Calculated properties

ZrGaAl2 [No. 139]
functional: DFT-PBEsol
phonon-limited electrical resistivity at 300 K in the lowest-resistivity direction: 11.32 μΩ cm
ρ_max/ρ_min over crystal directions: 1.11
Ziman resistivity ρe-ph at T = 77 K: 1.42 μΩ cm
phonon-limited temperature coefficient of resistivity α (300 K): 0.38 % per K
electron mean free time in the Drude model at 300 K: 18.5 fs
Drude plasma frequency ωp from PBEsol: 4.75 eV